r²SCAN+rVV10//rev-vdW-DF2 gives the reaction Sc(CH3CH(CH2)CH3)I2* → Sc(CH3C(CH2)CH3)I2* + H* on Al/Sc-terminated Al3Sc(111) (remark: the same calculation in rev-vdW-DF2 missed its lab check; the barrier may be too low, as DFT didn't follow the whole path) a reaction barrier measured from the adsorbed reactant of 0.68 eV.

ωB97M-V/SMD//B3LYP-D4 gives Si-Ge bond breaking by OH⁻(aq) in SiGe modeled as a Si(GeH3)2(OH)-GeH3 cluster (associative attack at 1 molar etchant, with 3 more water molecules included explicitly) (remark: this method missed its lab check; the change with temperature is unreliable; ωB97M-V's barriers for Ge and SiGe are far above those from measured etch rates) an overall free-energy barrier ΔG‡ (80 °C, largest climb from the reactants or any earlier minimum) of 61.0 kJ mol⁻¹ and a log10 of the pseudo-first-order Eyring rate constant per bond in s⁻¹ at 80 °C and 1 mol/L etchant of 3.8.

ωB97M-V//ωB97X-D3(BJ) gives the gas-phase dissociative electron attachment e⁻ + SnMe2(OH)2 → SnMe(OH)2⁻ + CH3 (remark: not checked against measurements) a minimum energy thermochemically required for the reaction at 0 K of 0.62 eV.

B2GP-PLYP-D3(BJ)//ωB97X-D3(BJ) gives the gas-phase dissociative ionization e⁻ + SnMeI3 → SnI3⁺ + CH3 + 2 e⁻ (remark: not checked against measurements) a minimum energy thermochemically required for the reaction at 0 K of 10.19 eV.

r²SCAN ΔSCF on r²SCAN+rVV10 geometries gives an N atom (bonded to 2 C and Hf, and to Si of the surface; one of 3 alike) of intact adsorbed Hf(NMe2)4 on bare β-Si3N4(0001) (coverage 0.67 per nm²) (remark: its lab check passed, but had no case like this; the surface is metastable, as it has a lower form; partly dissociated, with a bond stretched by over 18%) a binding energy Eb of the nitrogen 1s level with respect to the vacuum level of the surface without adsorbates (calibrated to one measured line) of 404.65 eV, a XPS chemical shift of N 1s from the substrate component of 2.01 eV, a N 1s XPS shift due to initial-state effects, measured from the substrate's own peak of 1.81 eV and a N 1s core-level shift from the substrate line (final-state part only) of 0.20 eV.

DD-PBE0 on HSE06 geometries predicts that Ni at an interstitial site in 4H-SiC [No. 186] (4H polytype, charge +1, spin 1/2, about Cs symmetry, nucleus: Ni with 4 C at 1.90 to 2.07 Å and 6 Si at 2.22 to 2.37 Å, part of the defect and with the most spin) (remark: transition-metal guests' couplings missed their lab check; much of the isotropic part may be the PAW potential's error; the orbital term is left out, and may be large) has an isotropic component of the nickel-61 hyperfine tensor of 36.0 MHz.

HISS predicts that a Pt-for-Ga substitution in monoclinic InGaZnO4 [No. 10] (ordered cations, spin moment of 0 μB in the +1 charge state and 1 μB in the 0 charge state) (remark: a lower electronic state was found; such values missed their lab check) has a reorganization energy in charge state +1, from the optimized geometry of charge state 0 of 1.25 eV, a Huang–Rhys factor on the q = +1 potential energy surface, starting from the q = 0 structure of 26, an effective phonon frequency ħΩ for charge state +1 in the +1/0 configuration coordinate diagram of 44 meV, a reorganization energy in charge state 0, from the optimized geometry of charge state +1 of 1.25 eV, a Huang–Rhys factor on the q = 0 potential energy surface, starting from the q = +1 structure of 30 and an effective phonon frequency ħΩ for charge state 0 in the +1/0 configuration coordinate diagram of 38 meV.

r²SCAN+rVV10 predicts that Ca/Hf co-doped zinc-blende AlN (4.17% Ca and 4.17% Hf, as fractions of cation sites) (relaxed lattice parameters and positions (zero stress), one Al44Ca2Hf2N48 SQS, no configurational averaging) has a mean net Bader charge of Al of 2.49 e, a mean net Bader charge of Hf of 2.30 e, a mean net Bader charge of Ca of 1.40 e and a mean net Bader charge of N of -2.44 e.